Calculated properties

| formula | case | theory | remark | principal HFCC A(⁷⁵As), smallest in magnitude [MHz] | ⁷⁵As A-tensor principal value (second largest in magnitude) [MHz] | principal HFCC A(⁷⁵As), greatest in magnitude [MHz] |
|---|---|---|---|---|---|---|
| GaAs | tantalum at the gallium position, charge 0, spin 1, about Td symmetry, nucleus: As with 3 Ga at 2.46 Å and 1 Ta at 2.52 Å, 2.52 Å from the atom with the most spin, mean of 4 alike | HSE06 hybrid DFT | the isotropic part lacks core polarization; in a test radical the isotropic part was over 25% off the all-electron value | -46.0 | -46.0 | -54.2 |